DFT results

AsBiN (space group Cm) / r2SCAN+rVV10 / polar well depth upper bound -7.8 meV/atom / non-polar reference's energy above the crystal -7.8 meV/atom
Ge3SiTe4 (space group Pmn21) / r2SCAN+rVV10 / polar well depth upper bound 11.8 meV/atom / non-polar reference's energy above the crystal 11.8 meV/atom
Ge3SnTe4 (space group Pmn21) / r2SCAN+rVV10 / polar well depth upper bound 10.5 meV/atom / non-polar reference's energy above the crystal 10.5 meV/atom
SrSn3Se4 (space group Pm) / r2SCAN+rVV10 / polar well depth upper bound 14.8 meV/atom / non-polar reference's energy above the crystal 14.8 meV/atom
SeSn (space group I4mm) / r2SCAN+rVV10 / polar well depth upper bound 0.4 meV/atom / non-polar reference's energy above the crystal 0.4 meV/atom
I2MnO6 (space group P21) / r2SCAN / polar well depth upper bound 40.1 meV/atom / non-polar reference's energy above the crystal 40.1 meV/atom
Bi2CaMgSr (space group Cmc21) / r2SCAN+rVV10 / polar well depth upper bound 34.5 meV/atom / non-polar reference's energy above the crystal 34.5 meV/atom
Sr2MgBi2 (space group Cmc21) / r2SCAN+rVV10 / polar well depth upper bound 48.6 meV/atom / non-polar reference's energy above the crystal 48.6 meV/atom
BaMgSb2Sr (space group Cmc21) / r2SCAN+rVV10 / polar well depth upper bound 48.0 meV/atom / non-polar reference's energy above the crystal 48.0 meV/atom